Computed values

| Formula | Symmetry | Method | Result |
|---|---|---|---|
| ScNbPd2Sn2 | Pmn21 | HSE06 | computed minimum direct energy gap 0.72 eV; computed fundamental gap including spin–orbit effects 0.56 eV; computed smallest direct gap including spin–orbit coupling (SOC) 0.69 eV |
| CaCm2H8 | Immm | HSE06 | computed minimum direct energy gap 1.71 eV; computed fundamental gap including spin–orbit effects 0.88 eV |
| InUBr6 | R-3 | HSE06 | computed minimum direct energy gap 1.85 eV |
| K3HgF7 | Cm | HSE06 | computed minimum direct energy gap 1.47 eV; computed fundamental gap including spin–orbit effects 1.36 eV |